Computed values

cristobalite-like GeSe2 (space group I-42d), Ge-site Mn | r²SCAN+rVV10 | unpaired electron number in the q = +1 state: 2 | unpaired electron number in the q = 0 state: 3 | unpaired electron number in the q = -1 state: 4 | unpaired electron number in the q = -2 state: 5 | Mn site-projected magnetic moment inside the PAW augmentation sphere, defect charge +1: 2.95 μ_B | Mn site-projected magnetic moment inside the PAW augmentation sphere, defect charge 0: 3.42 μ_B
c-BN, B-site Ir | r2SCAN meta-GGA (remark: the spin is unsure) | unpaired electron number in the q = +2 state: 0.0 | unpaired electron number in the q = +1 state: 1 | unpaired electron number in the q = 0 state: 2 | unpaired electron number in the q = -1 state: 3 | unpaired electron number in the q = -2 state: 2 | Ir site-projected magnetic moment inside the PAW augmentation sphere, defect charge +1: 0.51 μ_B
YAG (Y3Al5O12) (space group Ia-3d), interstitial Cl | r2SCAN meta-GGA (remark: the spin is unsure; a lower state may be missing) | unpaired electron number in the q = +3 state: 0.0
ordered Ga0.875Al0.125As (space group F-43m), Ga-site Cu, ordered alloy, Wyckoff position 4a, coordinated by 4 As at an average distance of 2.46 Å | r2SCAN meta-GGA (remark: the spin is unsure) | unpaired electron number in the q = 0 state: 2 | unpaired electron number in the q = -1 state: 1 | unpaired electron number in the q = -2 state: 0.0 | Cu site-projected magnetic moment inside the PAW augmentation sphere, defect charge 0: 0.28 μ_B | Cu site-projected magnetic moment inside the PAW augmentation sphere, defect charge -1: 0.18 μ_B
ordered Mg0.75Cd0.25Te (space group P-43m), Cd-site Na, alloy with an ordered atomic arrangement | r²SCAN+rVV10 | unpaired electron number in the q = 0 state: 1 | unpaired electron number in the q = -1 state: 0.0
ordered Ga0.75Al0.25P (space group P-43m), Ga-site Nb, alloy with an ordered atomic arrangement | r2SCAN meta-GGA (remark: the spin is unsure) | unpaired electron number in the q = +2 state: 0.0 | unpaired electron number in the q = +1 state: 1 | unpaired electron number in the q = 0 state: 2 | Nb site-projected magnetic moment inside the PAW augmentation sphere, defect charge +1: 0.68 μ_B | Nb site-projected magnetic moment inside the PAW augmentation sphere, defect charge 0: 1.27 μ_B
ferroelectric LiTaO3 (space group R3c), interstitial Pt | r2SCAN meta-GGA (remark: the spin is unsure; a lower state may be missing; the guest may have taken a host atom's site) | unpaired electron number in the q = +6 state: 2 | unpaired electron number in the q = +5 state: 1 | unpaired electron number in the q = +4 state: 0.0 | unpaired electron number in the q = +2 state: 0.0 | Pt site-projected magnetic moment inside the PAW augmentation sphere, defect charge +6: 0.55 μ_B | Pt site-projected magnetic moment inside the PAW augmentation sphere, defect charge +5: 0.34 μ_B
InAlP2 (space group P-4m2), C on Al's site | r2SCAN meta-GGA | unpaired electron number in the q = +1 state: 0.0 | unpaired electron number in the q = 0 state: 1 | unpaired electron number in the q = -1 state: 0.0 | C site-projected magnetic moment inside the PAW augmentation sphere, defect charge 0: 0.34 μ_B